{"formula": "VO3 (threefold site) adjacent to Sc and Sr in HfO2 with Δμ(O) = −1 eV", "xc": "HSE06", "trap depth Et for the first electron [eV]": 0.915, "relaxation energy for the first trapped electron [eV]": 1.18, "E_bind [eV]": 2.89}